{"formula": "Ni substituting for W at the Σ9 (114)[1-10] symmetric tilt grain boundary in bcc W", "case": "0 K tensile test normal to the grain boundary with no lateral cell relaxation, one Ni atom for every 0.21 nm² of boundary, 34-site bicrystal model measuring 4.5 Å in its narrowest direction with a boundary every 13 Å, original gauge length for strain taken as the clean bicrystal's length", "xc": "DFT (r2SCAN)", "distance between the W-W neighbours that the load stretches most (at the highest stress) [Å]": 3.87, "radius of the largest void, to the nearest nucleus (at the highest stress) [Å]": 2.3, "largest lateral slip between neighbouring atoms (at the highest stress) [Å]": 0.3}